Q: What does HSE06 hybrid DFT give for monoclinic C₅H₆N₄OS [C2/c, no. 15]?
A: The calculated direct band gap is 3.40 eV and the calculated band gap including spin-orbit coupling is 3.32 eV.

Task: estimate the r2SCAN meta-GGA result for hexagonal SrPdCu [P6̄m2, no. 187].
Answer: palladium 4d occupation number per atom 9.7, EF-referenced center of mass of the occupied Pd 4d partial DOS -2.73 eV, copper 3d occupation number per atom 9.8 and EF-referenced center of mass of the occupied Cu 3d partial DOS -2.59 eV

Task: estimate the r²SCAN+rVV10 result for Ag3Br2Cl4 [C2/m].
Answer: energy above the convex hull 95 meV atom⁻¹, cohesive energy per atom 2.39 eV/atom and mass density 4.57 g/cc

Task: estimate the r2SCAN meta-GGA result for orthorhombic ScCoSi₂ [Cmcm, no. 63].
Answer: unscreened free-carrier plasma energy ħω_p 3.28 eV, lowest bare plasma energy over all polarisations 3.01 eV, ħω of the lowest plasmon 18.78 eV, percentage of solar radiation absorbed by an opaque slab 49 %, luminous transmittance T_lum for a 10 nm thin film 24 % and hyperbolic bandwidth 0.00 eV